DFT results

## bare W(110) slab, MoO2Cl2 adsorbed on a full inhibitor layer of (dimethylamino)trimethylsilane (bound by SiMe3(NMe2) → SiC5H14N* + ½ H2; 2.0 per nm²), 1.48 nm² cell
transition-state theory on optB88-vdW//r2SCAN+rVV10 results
remark: not checked against measurements; with estimated vibrations
activation energy of non-dissociative desorption at 400 °C (Arrhenius): 1.56 eV
log10 of the rate constant for non-dissociative desorption in s⁻¹ at 250 °C: 2.9
log10 of the rate constant for non-dissociative desorption in s⁻¹ at 400 °C: 6.3
log10 of the rate constant for non-dissociative desorption in s⁻¹ at 550 °C: 8.4

## a-SiO2 slab with 4.1 surface OH per nm², tris(acetylacetonato)ruthenium adsorbed on a full inhibitor layer of bis(dimethylamino)dimethylsilane (bound by SiMe2(NMe2)2 + H* → SiC4H12N* + C2H7N; 2.1 per nm²), 1.45 nm² cell
transition-state theory on optB88-vdW//r2SCAN+rVV10 results
remark: not checked against measurements; crowded by its periodic images; one patch of a glass that a learned potential made; the slab has a lower form; with estimated vibrations
activation energy of non-dissociative desorption at 250 °C (Arrhenius): 1.10 eV
log10 of the rate constant for non-dissociative desorption in s⁻¹ at 150 °C: 6.2
log10 of the rate constant for non-dissociative desorption in s⁻¹ at 250 °C: 8.7
log10 of the rate constant for non-dissociative desorption in s⁻¹ at 350 °C: 10.4

## bare Ru(0001) slab, (benzene)(1,3-cyclohexadiene)ruthenium adsorbed on a full inhibitor layer of aniline (bound by aniline → C6H6N* + ½ H2; 1.9 per nm²), 1.57 nm² cell
transition-state theory on optB88-vdW//r2SCAN+rVV10 results
remark: not checked against measurements; with estimated vibrations
activation energy of non-dissociative desorption at 250 °C (Arrhenius): 0.99 eV
log10 of the rate constant for non-dissociative desorption in s⁻¹ at 150 °C: 6.1
log10 of the rate constant for non-dissociative desorption in s⁻¹ at 250 °C: 8.4
log10 of the rate constant for non-dissociative desorption in s⁻¹ at 350 °C: 9.9

## amorphous HfO2 with 6.7 OH per nm², H2O adsorbed on a full inhibitor layer of butanethiol (bound by BuSH + OH* → C4H9S* + H2O; 3.3 per nm²), 1.19 nm² cell
transition-state theory on ωB97M-V//r2SCAN+rVV10 results
remark: r2SCAN+rVV10 missed its lab check on layers' densities and losses; one patch of a glass that a learned potential made
activation energy of non-dissociative desorption at 250 °C (Arrhenius): 0.58 eV
log10 of the rate constant for non-dissociative desorption in s⁻¹ at 150 °C: 9.3
log10 of the rate constant for non-dissociative desorption in s⁻¹ at 250 °C: 10.6
log10 of the rate constant for non-dissociative desorption in s⁻¹ at 350 °C: 11.5
log10 of the rate constant for non-dissociative desorption in s⁻¹ at 450 °C: 12.1

## a-Si3N4 with 4.3 NH2/nm² and 4.3 NH/nm², dicarbonyl(cyclopentadienyl)(ethyl)ruthenium adsorbed on a full inhibitor layer of acetylacetone (enol) (bound by Hacac + NH2* → C5H7O2* + NH3; 3.4 per nm²), 1.16 nm² cell
transition-state theory on HSE06-D3(BJ)//r2SCAN+rVV10 results
remark: not checked against measurements; one patch of a glass that a learned potential made; the slab has a lower form; with estimated vibrations
activation energy of non-dissociative desorption at 250 °C (Arrhenius): 0.54 eV
log10 of the rate constant for non-dissociative desorption in s⁻¹ at 150 °C: 11.4
log10 of the rate constant for non-dissociative desorption in s⁻¹ at 250 °C: 12.7

## bare Cu(111) slab, isopropoxodimethylaluminium adsorbed on a full inhibitor layer of butanethiol (bound by BuSH → C4H9S* + ½ H2; 6.1 per nm²), less one molecule per cell,, 1.48 nm² cell
transition-state theory on r2SCAN+rVV10 results
remark: not checked against measurements; the inhibitors move aside, over an unknown barrier; with estimated vibrations
activation energy of non-dissociative desorption at 250 °C (Arrhenius): 0.90 eV
base-10 logarithm of the Arrhenius A factor for non-dissociative desorption in s⁻¹ at 250 °C: 18.8
log10 of the rate constant for non-dissociative desorption in s⁻¹ at 150 °C: 8.1
log10 of the rate constant for non-dissociative desorption in s⁻¹ at 250 °C: 10.2
log10 of the rate constant for non-dissociative desorption in s⁻¹ at 350 °C: 11.5

## bare Mo(110) slab, bis(ethylcyclopentadienyl)ruthenium adsorbed on a full inhibitor layer of butylphosphonic acid (bound by BuPO3H2 → PC4H10O3* + ½ H2; 5.9 per nm²), less one molecule per cell,, 1.54 nm² cell
transition-state theory on optB88-vdW//r2SCAN+rVV10 results
remark: not checked against measurements; the reference layer relaxed to a lower form; with estimated vibrations
activation energy of non-dissociative desorption at 250 °C (Arrhenius): 0.75 eV
log10 of the rate constant for non-dissociative desorption in s⁻¹ at 150 °C: 9.3
log10 of the rate constant for non-dissociative desorption in s⁻¹ at 250 °C: 11.1
log10 of the rate constant for non-dissociative desorption in s⁻¹ at 350 °C: 12.2

## bare Pt(111) slab, bis(ethylbenzene)molybdenum adsorbed, 1.07 nm² cell
transition-state theory on optB88-vdW//r2SCAN+rVV10 results
remark: not checked against measurements; a structure isn't fully relaxed; crowded by its periodic images; its electronic state is in doubt; the adsorbed molecule has a nearly broken bond
activation energy of non-dissociative desorption at 250 °C (Arrhenius): 2.94 eV
log10 of the rate constant for non-dissociative desorption in s⁻¹ at 150 °C: -14.3
log10 of the rate constant for non-dissociative desorption in s⁻¹ at 250 °C: -7.5
log10 of the rate constant for non-dissociative desorption in s⁻¹ at 350 °C: -3.0
log10 of the rate constant for non-dissociative desorption in s⁻¹ at 450 °C: 0.2

## amorphous Al2O3 with 7.2 OH per nm², trimethylaluminium adsorbed on a full inhibitor layer of acetic acid (bound by AcOH + OH* → C2H3O2* + H2O; 5.4 per nm²), less one molecule per cell,, 1.11 nm² cell
transition-state theory on optB88-vdW//r2SCAN+rVV10 results
remark: not checked against measurements; one patch of a glass that a learned potential made; the reference layer relaxed to a lower form; the slab has a lower form; with estimated vibrations
activation energy of non-dissociative desorption at 250 °C (Arrhenius): 1.48 eV
log10 of the rate constant for non-dissociative desorption in s⁻¹ at 150 °C: 1.7
log10 of the rate constant for non-dissociative desorption in s⁻¹ at 250 °C: 5.1
log10 of the rate constant for non-dissociative desorption in s⁻¹ at 350 °C: 7.4

## hydroxylated m-ZrO2(-111), bridging OH coverage 4.5 nm⁻², HfCl4 adsorbed on a full inhibitor layer of bis(dimethylamino)dimethylsilane (bound by SiMe2(NMe2)2 + H* → SiC4H12N* + C2H7N; 2.3 per nm²), less one molecule per cell,, 1.33 nm² cell
transition-state theory on ωB97M-V//r2SCAN+rVV10 results
remark: not checked against measurements; with estimated vibrations
activation energy of non-dissociative desorption at 250 °C (Arrhenius): 3.46 eV
log10 of the rate constant for non-dissociative desorption in s⁻¹ at 150 °C: -24.0
log10 of the rate constant for non-dissociative desorption in s⁻¹ at 250 °C: -16.1
log10 of the rate constant for non-dissociative desorption in s⁻¹ at 350 °C: -10.7

## clean TiN(100), MoCl5 adsorbed on a full inhibitor layer of hexafluoroacetylacetone (enol) (bound by Hhfac → C5HO2F6* + ½ H2; 2.8 per nm²), less one molecule per cell,, 1.78 nm² cell
transition-state theory on r2SCAN+rVV10 results
remark: not checked against measurements; its electronic state is in doubt; with estimated vibrations
activation energy of non-dissociative desorption at 400 °C (Arrhenius): 4.61 eV
base-10 logarithm of the Arrhenius A factor for non-dissociative desorption in s⁻¹ at 400 °C: 19.3
log10 of the rate constant for non-dissociative desorption in s⁻¹ at 250 °C: -25.1
log10 of the rate constant for non-dissociative desorption in s⁻¹ at 400 °C: -15.2
log10 of the rate constant for non-dissociative desorption in s⁻¹ at 550 °C: -8.9